Simulation summary

As2YZr (space group R-3m, no. 166)
functional: LDA
mean atomic volume: 21.1 Å3/atom

Au2B (space group Pnnm), on the lattice of Pt2B
functional: HSE06
theoretical energy band gap: 0.00 eV

Au4GaSc2Zn (space group P4/mmm, no. 123), lattice fixed to that of Sc2Rh4ZnGa
functional: WC
density of states within about 0.2 eV of the Fermi energy: 0.418 states/eV per atom

ordered Na0.25Li0.75Br (space group Pm-3m, no. 221)
functional: LDA
harmonic average of the effective mass of holes over crystal directions: 0.811 m_e
G_H: 19.08 GPa
Hill-averaged Young's modulus: 47.58 GPa
ω_max(Γ) of the simulation cell: 237.7 1/cm
mixing energy relative to NaBr and LiBr in the Fm-3m structure: 27.22 meV/atom
Poisson's ratio (Hill): 0.247

CuHfPd2 (space group I4/mmm, no. 139)
functional: PBEsol
theoretical energy band gap: 0.00 eV

NOS2 (space group P-1, no. 2)
functional: PET-OMAD-S+D3(BJ) (machine-learned potential)
min. optical phonon freq. at Γ (imag. as negative): 41.04 1/cm

AlCrH6 (space group R-3, no. 148)
functional: PBEsol
mean atomic volume: 7.7 Å3/atom

ZrTi2SSe5 (space group Cm)
functional: rVV10
mean atomic volume: 23.3 Å3/atom

Ca3Al2As4 (space group C2/c)
functional: r2SCAN
total (electronic + ionic) dielectric constant: 17.8

tin(IV) sulfide (space group R-3m, no. 166), +0.8% isotropic strain within the (0001) plane
functional: r2SCAN+D3(BJ)
lattice strain perpendicular to the (0001) planes: -0.611 %

Sc2Se2Te (space group Immm)
functional: MACE-MPA-0+D3(BJ) (machine-learned potential)
mean atomic volume: 25.4 Å3/atom

Lu4N2O3 (space group C2/m), on the lattice of La4N2O3
functional: DSH+SOC
theoretical energy band gap: 3.24 eV

Br6Ca2Pb (space group C2/m, no. 12)
functional: rVV10
theoretical smallest direct gap: 3.227 eV

BiBrCa2 (space group R-3m, no. 166), +1% [0001] uniaxial strain
functional: LDA
min. optical phonon freq. at Γ (imag. as negative): 50.14 1/cm

BiNbO4 (space group Cmc21)
functional: r2SCAN+D3(BJ)
direction-averaged optical dielectric constant: 5.902
mean long-wavelength refractive index: 2.429

CrCo8 (space group I4/mmm)
functional: PBEsol
remark: doubtful; without LO-TO splitting
highest optical phonon frequency at Γ: 274 1/cm

lithium indium ditelluride (space group R-3m, no. 166)
functional: PBEsol
mean atomic volume: 26.3 Å3/atom

Co4GaY (space group F-43m, no. 216), -3% strain along the [001] axis, no transverse cell relaxation
functional: HSE06
remark: without LO-TO splitting
highest optical phonon frequency at Γ: 320 1/cm

Bi3InSe3Te3 (space group R3m, no. 160)
functional: PET-MAD-S 1.6+D3(BJ) (machine-learned potential)
remark: without LO-TO splitting
highest optical phonon frequency at Γ: 172 1/cm

BiTiZn (space group I4/mmm, no. 139)
functional: OFR2
density of states within about 0.2 eV of the Fermi energy: 0.616 states/eV per atom

BaBe2Sb2 (space group I4/mmm, no. 139)
functional: SCAN
density of states within about 0.2 eV of the Fermi energy: 0.057 states/eV per atom

tetragonal lead titanium oxide, +1.5% shear deformation between [001] and [100]
functional: r2SCAN
E_strained − E_unstrained: 0.479 meV/atom
stress in shear: 0.774 GPa

Al2As2InSb (space group Pm, no. 6)
functional: SevenNet-0+D3(BJ) (machine-learned potential)
remark: without LO-TO splitting
highest optical phonon frequency at Γ: 320 1/cm

CsCl-type CoSi (space group Pm-3m), -0.75% biaxial strain in the (001) plane
functional: r2SCAN+SOC
remark: doubtful: the average over energy may be far from the value at the Fermi level itself, and can even change the other way
density of states within about 0.2 eV of the Fermi energy: 0.527 states/eV per atom